[r²SCAN] hcp Gd: Gd 5d PDOS at EF (states/eV/Gd atom) = 0.47, Gd 4f PDOS at EF (states/eV/Gd atom) = 0.013
[r²SCAN] Cu2InGa3 (P-4m2): Cu 3d PDOS at EF (states/eV/Cu atom) = 0.084, In 5s PDOS at EF (states/eV/In atom) = 0.065, In 5p PDOS at EF (states/eV/In atom) = 0.26, Ga 4s PDOS at EF (states/eV/Ga atom) = 0.082, Ga 4p PDOS at EF (states/eV/Ga atom) = 0.29
[r²SCAN] rhombohedral ZrAu4Zn3 (R-3m): Zr 4d PDOS at EF (states/eV/Zr atom) = 1.42, Au 5d PDOS at EF (states/eV/Au atom) = 0.090, Zn 3d PDOS at EF (states/eV/Zn atom) = 0.007
[r²SCAN] trigonal ZrCuAu2Zn2 (P-3m1): Zr 4d PDOS at EF (states/eV/Zr atom) = 1.96, Cu 3d PDOS at EF (states/eV/Cu atom) = 0.11, Au 5d PDOS at EF (states/eV/Au atom) = 0.13, Zn 3d PDOS at EF (states/eV/Zn atom) = 0.013